formula & symmetry & case & method & remark & result \\
\hline
α-cristobalite SiO2(101) with 4.9 single silanols per nm² & - & band of the umbrella of CH3 bonded to N (3 modes per cell) at the reacting site after the step O-H* + Hf(NEtMe)4 → O-Hf(NEtMe)3* + HNEtMe, 1.6 nm² cell & rev-vdW-DF2 & such values missed their lab check in r2SCAN+rVV10; the product may have lower forms & intensity-weighted centroid of the harmonic frequencies 1397 cm-1 \\
Si(100)-(2×1), with one H on each dimer atom & - & band of the Si-H stretch of SiH bonded to three Si (3 modes per cell) at the reacting site before the step Si-H* + Si(nPr)Cl3 → Si-Si(nPr)Cl2* + HCl, 1.2 nm² cell & r2SCAN+rVV10 & - & intensity-weighted centroid of the harmonic frequencies 2159 cm-1; anharmonicity-corrected wavenumber (Morse model) 2078 cm-1; harmonic frequency with H replaced by D 1553 cm-1 \\
corundum (alumina) & - & H interstitial next to a Ca-for-Al substitution (H(i)–Ca(Al)), charge +1, C1 symmetry, local vibrational mode: the 2nd highest of 3, a bend or wag of H across its bond to O & DFT (r2SCAN) & - & harmonic wavenumber 1382 cm-1; harmonic vibrational frequency of the deuterated defect (H → D) 996 cm-1 \\
clean Si0.75Ge0.25(001)-2×1 & - & band of the umbrella of SiH3 bonded to Si (one mode per cell) at the reacting site after the step SiH4(g) → SiH3* + H* (at the two atoms of one dimer (bare Si and bare Si)), 2.4 nm² surface cell & rev-vdW-DF2 & the product may have lower forms & harmonic wavenumber 828 cm-1 \\
Ge(100)-(2×1), with one OH and one H on each dimer, and every OH on the same side of the row & - & band of the bend of GeH bonded to three Ge (6 modes per cell) at the reacting site after the step O-H* + HfCl4 → O-HfCl3* + HCl, 1.3 nm² cell & rev-vdW-DF2 & the product may have lower forms & intensity-weighted centroid of the harmonic frequencies 509 cm-1 \\
zircon-type hafnium silicate & - & H interstitial next to a Ti-for-Hf substitution (H(i)–Ti(Hf)), charge +1, C1 symmetry, local vibrational mode: the 3rd highest of 4, a bend or wag of H across its bond to O, in a phonon gap & DFT (r2SCAN) & its lab check passed, but had no case like this & harmonic wavenumber 774 cm-1; harmonic vibrational frequency with ¹⁸O substituted for ¹⁶O at an O site 0.99 Å from the defect H atom 763 cm-1 \\
gaseous GaF(OH)⁻ & - & singlet, anion of: fluoro(hydroxo)gallium & ωB97X-D3(BJ) & - & ω_harm (mode 1 of 6, numbered by increasing wavenumber) 207 cm-1; ω_harm (mode 2 of 6, numbered by increasing wavenumber) 444 cm-1; ω_harm (mode 3 of 6, numbered by increasing wavenumber) 445 cm-1; ω_harm (mode 4 of 6, numbered by increasing wavenumber) 528 cm-1; ω_harm (mode 5 of 6, numbered by increasing wavenumber) 770 cm-1; ω_harm (mode 6 of 6, numbered by increasing wavenumber) 3841 cm-1 \\
monoclinic hafnium oxide & P21/c, monoclinic & N interstitial next to a Si-for-Hf substitution (N(i)–Si(Hf)), charge -1, at a 4-fold site of O, C1 symmetry, local vibrational mode: the highest of 4, mainly a stretch of O-N & HSE06 at r2SCAN's lattice & its lab check passed, but had no case like this & harmonic wavenumber 1045 cm-1 \\